Calculated properties

* a-Ga₂O₃, O atom (neighbours Ga at 1.85 Å (which has 4 O), Ga at 1.89 Å (4 O), Ga at 2.05 Å (5 O); 3.57 Å from the defect) at an O vacancy (charge 0; the missing O was bonded to 2 Ga; nearest metals Ga at 1.3 Å, Ga at 1.6 Å, Ga at 3.0 Å, Ga at 3.5 Å and Ga at 3.7 Å), broadening width 1 eV, energies corrected to reproduce the experimental peak in ZnO: r²SCAN with half a core hole (remark: such values missed their lab check; a learned potential made the glass; includes a lasting rearrangement of the glass) onset of the O K-edge absorption (where the cross-section reaches 0.25 Mb) 532.73 eV, centroid of the O K-edge absorption (over 528 to 548 eV) 539.12 eV, peak energy of the O K-edge absorption (1st of 5 peaks) 534.8 eV, peak energy of the O K-edge absorption (2nd of 5 peaks) 536.5 eV, peak energy of the O K-edge absorption (3rd of 5 peaks) 538.3 eV, peak energy of the O K-edge absorption (4th of 5 peaks) 539.6 eV
* substitutional P on Ni sites at the (011) twin boundary of MnP-type NiSi, most compressed Ni substitutional site, solute coverage 1/0.66 nm⁻²: r²SCAN (remark: not checked against measurements) segregation energy from a substitutional site in bulk NiSi (negative if bound) -0.18 eV
* pre-reaction complex of the gas-phase protolysis MoCl₄ + HCOOH → Mo(HCOO)Cl₃ + HCl, 2S+1 = 3: ωB97X-D3(BJ) H-Cl distance (bond that the reaction forms) 2.11 Å, H-Cl Mayer bond order (bond that the reaction forms) 0.14
* gaseous bis(1-dimethylamino-2-methyl-2-propoxo)nickel (Ni(dmamp)2), O atom (bonded to C and Ni; one of 2 alike), one molecule in free space: PBEsol ΔSCF on r²SCAN+rVV10 geometries (remark: its lab check passed, but lacked some of these elements) core-level O 1s binding energy (from the vacuum level, calibrated to one measured line) 535.22 eV, core-level O 1s binding-energy shift (relative to O bonded to 2 H in gaseous H2O) -4.68 eV
* Sr/Ti co-substituted wurtzite AlN with cation-site fractions of 4.17% Sr and 4.17% Ti, stress-free, Al₄₄Sr₂Ti₂N₄₈ SQS supercell, one configuration: HSE (remark: the same calculation in r2SCAN+rVV10 missed its lab check) optical permittivity perpendicular to c 4.37, optical permittivity along c 4.56
* gaseous [InH2Cl]2: PBE0-D3(BJ) In-H distance (centre to ligand) 1.701 Å, In-Cl distance (centre to ligand) 2.558 Å, intrinsic atomic orbital charge on the central In 0.67 e, Bader charge on the central In 1.28 e, distance between the two central atoms 3.701 Å
* threefold-coordinated Ge atom bonded to two Ge and one O, close to the SiO₂/Ge(001) interface, 0.6 Å into the Ge from interface 1, total charge 0, reaction: Ge• + HF → Ge-F + H: RPBE (remark: one path at one site in one model; the released atom ends up bonded, not free; not checked against measurements) energy of the final state relative to the neutral dangling bond alone and HF in the gas 0.93 eV, reaction energy from separated reactants to separated products 1.48 eV
* reaction MoCp(CO)* → Mo(Cp)* + CO* on Mo(321): rev-vdW-DF2 (remark: this method puts whole depositions too far uphill) reaction energy (each species adsorbed separately) 0.47 eV
* gaseous Ir(hfac)(CO)2, name: dicarbonyl(hexafluoroacetylacetonato)iridium: ωB97M-V//ωB97X-D3(BJ) change in the cation's energy on relaxing from the neutral's geometry -0.25 eV, change in the anion's energy on relaxing from the neutral's geometry -0.36 eV
* adsorbed Rh cluster of size n = 5 on Pt(111), most stable horizontal arrangement: r²SCAN+rVV10 (remark: includes a change of the slab's own moment) shortest Rh-Rh distance within the cluster 2.57 Å, shortest distance to a surface Pt atom 2.58 Å, net Bader charge on the cluster 0.75 e, net Hirshfeld spin moment on the cluster 7.2 μB, adhesion energy against the free cluster frozen in this shape (positive if bound) 13.34 eV
* reaction Si(O)H(OH)(g) → Si(O)H(g) + OH(g): B2GP-PLYP-D3(BJ)//ωB97X-D3(BJ) (remark: not checked against measurements) bond dissociation energy at 0 K 5.37 eV
* Cu₂GaSr in R3̄m: RPBE lattice constant a (hexagonal axes) 4.344 Å, lattice constant c (hexagonal axes) 16.317 Å
* the gas-phase dissociative electron attachment e⁻ + i-C3F7OCH3 → i-C3F7⁻ + OCH3, parent molecule: heptafluoroisopropyl methyl ether: r²SCAN-D4//ωB97X-D3(BJ) (remark: not checked against measurements) thermochemical threshold energy at 0 K 1.21 eV
* elementary step SiBr₂* + * → SiBr* + Br* on tetragonal MoSi₂(112) with Si termination: rev-vdW-DF2 (remark: this method missed its lab check) activation barrier from the adsorbed reactant 0.15 eV, energy of the transition state relative to the gas-phase reactant -2.06 eV
* hydrogenated amorphous silicon carbonitride (SiCN:H) with 21% H (modelled as Si46N32C26H28), one HF molecule: transition-state theory on rev-vdW-DF2 on r²SCAN+rVV10 geometries (remark: not checked against measurements; the glass is a bond-switching model; for the intact gas, which may also react with the glass; may be too low, as a cell with no path isn't counted; uncertain by an order of magnitude or more; a real film may be far more permeable; in some cells the gas reacts beyond the saddle, or one of the path's saddles is unconfirmed, so the barrier may be too low) log10 of the permeability in mol/(m s Pa) (dilute gas, 200 °C, median over 3 cells) -20.5, log10 of the permeability in mol/(m s Pa) (dilute gas, 400 °C, median over 3 cells) -18.7
* a-SiO₂ with an OH site density of 4.1 sites/nm², reaction RuCpEt(CO)2 → Ru(C5H5)Et(CO)* + CO (RuCpEt(CO)2 = dicarbonyl(cyclopentadienyl)(ethyl)ruthenium) at a full inhibitor layer of (dimethylamino)trimethylsilane (bound by SiMe3(NMe2) + H* → SiC3H9* + C2H7N; 2.8 per nm²), supercell area 1.45 nm², p_gas = 10 Pa: transition-state theory on HSE06-D3(BJ)//r²SCAN+rVV10 (remark: not checked against measurements; from a constrained structure, not a true saddle; one patch of a glass that a learned potential made; the slab has a lower form; with estimated vibrations) log10 of the rate constant of the reaction from the adsorbed state in s⁻¹ (250 °C) -32.9
* RuH(PF₃)₄/Ru(0001): rev-vdW-DF2 (remark: a bond is so stretched that an adsorbate may be little more than its pieces; some starts fell apart, so it may be short-lived) net Bader charge on the adsorbate -0.89 e, work function change on adsorption (one adsorbate per 1.59 nm²) 0.36 eV, highest harmonic wavenumber of the adsorbate 914 cm-1
* dual cation-doped m-Hf₀.₅Zr₀.₅O₂ (P21/c) with Al on 12.5% and Ge on 6.25% of cation sites and charge-compensating vacancies on 3.12% of O sites, stress-free, Hf₁₃Zr₁₃Al₄Ge₂O₆₂ SQS supercell, one configuration: DFT-LDA (remark: not checked against measurements; the polar phase is strongly distorted) energy relative to the polar Pca21 phase -70.6 meV per formula unit
* a parallel bilayer of HfSe2 on GaSe in AbbA CaB stacking, sites lettered from the bottom, anions in capitals, strained to a common lattice: rev-vdW-DF2 (remark: not checked against measurements) theoretical band gap 0.56 eV
* gaseous Pd(hfac)2, name: bis(hexafluoroacetylacetonato)palladium: ωB97X-D3(BJ) Pd-O distance (center to ligand) 1.982 Å, smallest O-Pd-O angle 86 degrees, largest O-Pd-O angle 180 degrees
* reaction in which peracetic acid oxidizes the Ge–Si bond of the SiGe model cluster GeF₃–SiH₃ in water, pathway other than the lowest located, oxidation via two or more elementary steps, 3 additional waters treated explicitly, 1 molar etchant: ωB97M-V/SMD//B3LYP-D4 (remark: this method missed its lab check; rough, as a constrained structure stands in for a saddle; ωB97M-V's barriers for Ge and SiGe are far above those from measured etch rates) Gibbs energy barrier at 25 °C (largest rise from the reactants or any minimum reached first) 77.9 kJ/mol
* the gas-phase reaction AlH2(OEt) → AlH + EtOH: CCSD(T)//PBE0-D3(BJ) (remark: not checked against measurements) activation enthalpy at 298 K (one step) 296.3 kJ/mol
* gas-phase reaction Al(CH3CH(CH3)O)(C2H5)2 → Al(CH3CH(CH3)O)(C2H5) + C2H5: PBE0-D3(BJ) (remark: not checked against measurements) reaction enthalpy at 298 K 301.4 kJ/mol, reaction entropy at 298 K and 1 bar 194 J/(mol K)
* H at an interstitial site in amorphous InGaZnO₄ formed by cooling at 270 K/ps, q = -1, H–Ga = 1.52 Å, nearest O at 2.22 Å from H: r²SCAN (remark: a learned potential made the glass; this method's wavenumbers just missed their lab check) highest harmonic wavenumber of H 2106 cm-1, Bader charge of H -0.33 e
* gaseous Ge(iPr)Cl3, name: trichloro(isopropyl)germane: B2GP-PLYP-D3(BJ)//ωB97X-D3(BJ) (remark: not checked against measurements) vertical ionization energy 10.62 eV, adiabatic ionization energy 9.75 eV, adiabatic electron affinity 1.18 eV, anion vertical detachment energy 2.95 eV
* aqueous half-reaction [Cu(C2H3N3)2(H2O)3]²⁺ + e⁻ ⇌ [Cu(C2H3N3)2]⁺ + 3 H2O, ligand, in any protonation state: 1,2,4-triazole: ωB97M-V/C-PCM//B3LYP-D4 with no outer waters and a literature proton hydration energy (remark: the same calculation in ωB97M-V/SMD missed its lab check) standard reduction potential vs SHE 1.05 V
* diamond cubic Si in Fd-3m, Rh on Si's site, net spin 0 μB at charge +1 and 1 μB at charge 0: HISS + one-dimensional multiphonon theory with HSE06 coupling (remark: other routes probably dominate; such values missed their lab check badly, and real capture can be far faster) direct multiphonon capture cross-section at 300 K (hole capture at charge 0) 1.3e-19 cm²
* dysprosium-doped Hf₀.₅Zr₀.₅O₂ in the polar Pca2_1 phase, Dy on 12.5% of cation sites with compensating V_O on 3.12% of O sites, stress-free, one Hf₁₄Zr₁₄Dy₄O₆₂ SQS, monodomain, 1 = long axis, 3 = polarization direction with fluorite as the nonpolar reference: r²SCAN (remark: not checked against measurements) elastic constant C11 320 GPa, elastic constant C22 376 GPa, elastic constant C33 380 GPa, elastic constant C23 130 GPa, elastic constant C13 108 GPa, elastic constant C12 137 GPa
* 4-atom cobalt nucleus on the clean GaN(101̄0) surface, minimum-energy configuration found, non-reacted with the surface: r²SCAN+rVV10 (remark: this method missed its lab check; the flat form isn't level; the reference is hcp Co, though this method puts fcc lower) energy per atom relative to the bulk metal 1.46 eV
* gas-phase reaction Zr(NMe2)3(SMe) → Zr(NMe2)3 + SMe: a collision-limit estimate on ωB97M-V//PBE0-D3(BJ) (remark: not checked against measurements) log10 of an upper bound on the high-pressure rate constant in s⁻¹ (200 °C) -22.8, log10 of an upper bound on the high-pressure rate constant in s⁻¹ (300 °C) -15.6, log10 of an upper bound on the high-pressure rate constant in s⁻¹ (400 °C) -10.5
* Ga₃Zr₂ in Fdd2, r2SCAN-relaxed structure, c < a < b: r²SCAN + Boltzmann transport with a constant mean free path (remark: this method missed its lab check) ordinary weak-field Hall coefficient at 295 K (negative if electron-like) (field along a) 3.47 ×10⁻¹⁰ m³/C, ordinary weak-field Hall coefficient at 295 K (negative if electron-like) (field along b) 1.28 ×10⁻¹⁰ m³/C, ordinary weak-field Hall coefficient at 295 K (negative if electron-like) (field along c) 9.18 ×10⁻¹⁰ m³/C, ordinary weak-field Hall coefficient at 295 K (negative if electron-like) (averaged over directions) 4.64 ×10⁻¹⁰ m³/C
* hydroxylated monoclinic HfO2(-111), with 2.3 terminal OH and 2.3 bridging OH per nm², C atom (bonded to 2 H, O and C; one of 3 alike) of intact adsorbed (3-aminopropyl)triethoxysilane, coverage 0.76 per nm²: PBEsol ΔSCF on r²SCAN+rVV10 geometries (remark: not checked against measurements; partly dissociated, with a bond stretched by over 18%; a bond of the surface opens) core-level C 1s binding-energy shift (relative to C bonded to 2 H, O and C in gaseous APTES) -0.78 eV